With DD-PBE0, we obtain for an interstitial H2O (molecular or as 2 OH) in a-In-Ga-Zn-O with In:Ga:Zn = 2:1:1 (at a site beside a void where it rests at charge 0 as two hydroxyls, with O bonded to Zn at 2.06 Å, In at 2.11 Å, and O bonded to Ga at 1.85 Å, Zn at 2.04 Å, Fermi level at the conduction band minimum, against water vapour) (remark: a learned potential made the glass; not checked against measurements, and a related check on crystals missed; without dispersion; one site in one model) a formation energy (charge 0) of -1.20 eV.
With r²SCAN+rVV10, we obtain for C<sub>2</sub>H<sub>2</sub> adsorbed on α-quartz SiO<sub>2</sub>(0001) with 9.7 × 10¹⁴ geminal silanols per cm² (molecular adsorbate, areal density 0.70 nm⁻²) a shortest nonbonded distance from adsorbate H to surface O of 2.37 Å, a largest change in C-H bond length on adsorption of 0.002 Å and a largest change in C-C bond length on adsorption of 0.001 Å.